{"formula": "Ir1 Ru2 Sc3", "sg": "No. 123", "xc": "r2SCAN", "density [g/cm³]": 8.970, "mean distance to the nearest neighbour [Å]": 2.760, "lattice constant a [Å]": 3.194, "lattice constant c [Å]": 9.603, "mean distance from the Ir site to its 14 nearest neighbours [Å]": 2.964}
{"formula": "Al1 Cd3 Zn2", "sg": "No. 65", "xc": "r2SCAN", "remark": "doubtful: two programs disagree under PBEsol", "mean distance to the nearest neighbour [Å]": 2.735}
{"formula": "Ag1 Ni2 Ta1", "sg": "No. 123", "xc": "PBEsol", "elastic constant C13 [GPa]": 152.8, "elastic constant C33 [GPa]": 191.1, "elastic constant C44 [GPa]": 73.35, "Poisson's ratio (Hill average)": 0.380}
{"formula": "In2 P2 S2 Se1 Te5", "sg": "No. 1", "xc": "r2SCAN+D3(BJ)", "remark": "doubtful", "mean electronic relative permittivity": 8.150, "long-wavelength refractive index (mean over directions)": 2.855}
{"formula": "Ag1 Zn1 Zr1", "sg": "No. 187", "xc": "HSE06", "mean Fermi velocity [10⁵ m/s]": 4.777}
{"formula": "CsK2Au3Bi2", "sg": "R-3m", "xc": "PBEsol", "lowest optical phonon at the zone centre (negative if imaginary) [cm⁻¹]": 29.01}
{"formula": "LiVCoAl", "sg": "F-43m", "case": "+1.2% biaxial strain in the (001) plane", "xc": "HSE06", "lowest optical phonon at the zone centre (negative if imaginary) [cm⁻¹]": 216.4}
{"formula": "As1 In4 N1 P1 Sb1", "sg": "No. 8", "case": "+1.5% axial strain in the [010] direction", "xc": "SOGGA", "energy relative to the unstrained cell [meV/atom]": 0.631, "uniaxial stress, positive in tension [GPa]": 0.676}
{"formula": "Ni1 V1", "sg": "No. 11", "case": "-1.6% axial strain in the [010] direction", "xc": "PBEsol", "lowest optical phonon at the zone centre (negative if imaginary) [cm⁻¹]": 134.0}
{"formula": "MgGa2Ge", "sg": "P4/mmm", "xc": "PBEsol", "resistivity times mean free path, ρλ (in the basal plane) [10⁻¹⁶ Ω m²]": 6.799, "resistivity times mean free path, ρλ (along c) [10⁻¹⁶ Ω m²]": 5.852, "Poisson's ratio (Hill average)": 0.421, "longitudinal speed of sound in a polycrystal [km/s]": 3.682, "transverse speed of sound in a polycrystal [km/s]": 1.358, "elastic Debye temperature [K]": 175.1}
{"formula": "La1 Ni1 P1", "sg": "No. 109", "case": "fixed LaNiAs cell", "xc": "HSE06", "remark": "without LO-TO splitting", "highest zone-center phonon frequency [cm-1]": 273}
{"formula": "Ca1 Ge1 K2 O4", "sg": "No. 82", "xc": "SevenNet-l3i5 (machine-learned potential)", "bulk modulus [GPa]": 42}
{"formula": "Rh5 Ta3", "sg": "No. 65", "case": "biaxially strained by +0.8% in the (001) plane", "xc": "HSE06", "volume [Å³/atom]": 15.2}
{"formula": "BeHg2ZnTe4", "sg": "R3m", "case": "-1.2% biaxial strain in the (10-10) plane", "xc": "MACE-MPA-0 (machine-learned potential)", "volume [Å³/atom]": 30.9}
{"formula": "Ga5As4Sb", "sg": "I-4m2", "case": "on the lattice of In5As4Sb", "xc": "optB88-vdW", "computed band gap [eV]": 0.00}
{"formula": "Cd2 Hg2 S1 Te3", "sg": "No. 160", "xc": "PBEsol", "lattice constant a [Å]": 4.496, "lattice constant c [Å]": 43.94, "density [g/cm³]": 6.743, "mean distance to the nearest neighbour [Å]": 2.707}